crystal	case	method	remark	transition-state Bader charge of the reacting Hf atom [e]	transition-state Bader charge of the reacting O atom [e]	transition-state Bader charge of the reacting C atom [e]	transition-state Bader charge of the reacting F atom [e]
clean amorphous HfO₂ surface	etch step CH3F(g) → CH3 (on 1 O) + F (on 1 Hf) (CH3F breaking its C-F bond), simulation cell with a 1.19 nm² cross-section parallel to the surface	r2SCAN+rVV10	one patch of a glass that a learned potential made	2.65	-1.30	0.17	-0.69